Simulation summary

Calculations on Li3AlMo2O14As2 (space group No. 2) with r²SCAN yield a calculated band gap E_g of 3.36 eV.
With DD-RSH-CAM with spin-orbit coupling, we obtain for ZnSiAsP (space group No. 24) a calculated band gap E_g of 1.81 eV.